Calculated properties

Task: estimate the r2SCAN result for a Se atom occupying an O lattice site (SeO) in rutile tin dioxide (No. 136) (charge-neutral defect, Se displaced from the lattice site after relaxation).
Answer: displacement of Se from the lattice site 0.59 Å